| Crystal | Space group | System | Functional | Shortest interatomic distance to Cr at the core in charge state -1 [Å] | Löwdin charge on Cr at the dislocation core in charge state -1 [e] | Hirshfeld magnetic moment of Cr at the dislocation core in charge state -1 [μ_B] | Separation between the most favourable binding site and the centre of the dislocation core in charge state -1 [Å] | Voronoi excess volume, before segregation, of its most favourable core site at charge -1 [%] |
|---|---|---|---|---|---|---|---|---|
| SiC | P63mc | substitutional Cr on the Si site at the C core of the basal 30° Shockley partial dislocation, 4H polytype, Burgers vector 1/3⟨1-100⟩, line along ⟨11-20⟩, glide plane (0001), core structure: glide set, with its core atoms paired along the line, one defect per 12.3 Å of line | DFT-r2SCAN | 2.02 | 1.06 | 2.73 | 1.4 | 11.6 |